We ran HSE06@PBE on rhombohedral AgLiSb2F12 [#166] (P = 2.5 GPa) and found that its theoretical energy band gap is 3.70 eV.